{"formula": "CuAu-I ordered InGaAs2", "sg": "P-4m2", "case": "Tc on Ga's site, net spin 1 μB at charge +1 and 0 μB at charge 0", "xc": "HISS", "remark": "such barriers missed their lab check, and real ones can be far lower", "classical capture barrier from the configuration-coordinate curves (electron capture at charge +1) [eV]": 0.84, "Marcus capture barrier (electron capture at charge +1) [eV]": 0.94, "classical capture barrier from the configuration-coordinate curves (hole capture at charge 0) [eV]": 0.14, "Marcus capture barrier (hole capture at charge 0) [eV]": 0.13}
{"formula": "O_i in amorphous InGaZnO4", "case": "at a site where it rests at charge 0 as a peroxide ion, with O bonded to Ga at 2.00 Å, Zn at 2.28 Å, and O bonded to Ga at 1.93 Å, Zn at 2.14 Å, In at 2.43 Å, Fermi level at the conduction band minimum, against ½O2", "xc": "HSE06 hybrid DFT", "remark": "a learned potential made the glass; not checked against measurements, and a related check on crystals missed; a single hole may be bound too weakly; one site in one model; a lower form of another sort isn't counted", "formation energy (charge -1) [eV]": 0.64}